r2SCAN+rVV10 predicts that the band of the rock of CH3 bonded to Si (mixed with the antisymmetric Si-C stretch of CH3 bonded to Si; the 3rd highest in wavenumber of 3 such; 2 modes per cell) at the reacting site before the step O-SiMe3* + MoO2Cl2 → O-MoO2Cl* + SiMe3Cl (earlier: SiMe3(NMe2) binds at O-H and loses NMe2 as HNMe2) on hydroxylated α-cristobalite SiO2(101) (single silanols, 4.9 OH/nm²) (A_cell = 1.6 nm²) (remark: less sure, as it couples to atoms that were held) has a participation of the named motion in the band of 64 %.